Calculated properties

Q: What does optPBE-vdW give for Ca3RhCu (space group P21/m)?
A: The calculated band gap Eg is 0.00 eV.

Task: estimate the HSE12+SOC result for C3H3ClN2O3 (space group P21/m).
Answer: calculated band gap Eg 4.66 eV

Task: estimate the hybrid DFT (HSE06) result for Al2SSe2 (space group I41md) (at 4 GPa).
Answer: calculated band gap Eg 3.23 eV

Task: estimate the rSCAN result for Ba3Sc2HfO9 (space group P-3m1) (-1% (0001) biaxial strain).
Answer: calculated band gap Eg 0.00 eV

Task: estimate the DFT (r2SCAN) result for Hf2VRu (space group P4/mmm) (remark: not the ground state).
Answer: calculated band gap Eg 0.00 eV

Task: estimate the DFT (PBEsol) result for CsErSe2 (space group R-3m).
Answer: calculated band gap Eg 0.00 eV

Task: estimate the SOGGA11-X result for ScY6GaN8 (space group P3m1) (in the ScIn6GaN8 lattice).
Answer: calculated band gap Eg 4.31 eV

Task: estimate the DFT (PBEsol) result for FePd6Sb (space group P4/mmm).
Answer: calculated band gap Eg 0.00 eV

Q: What does hybrid DFT (HSE06) give for Ga7P2Bi4Sb (space group R3m) (remark: doubtful)?
A: The calculated band gap Eg is 0.26 eV.

Q: What does DFT (r2SCAN) give for VAg4 (space group C2/m)?
A: The calculated band gap Eg is 0.00 eV.

Task: estimate the SCAN+rVV10 result for Sr2RuS4 (space group I4/mmm).
Answer: calculated band gap Eg 0.00 eV

Task: estimate the RS-DDH result for NaBrF6 (space group R-3m).
Answer: calculated band gap Eg 6.92 eV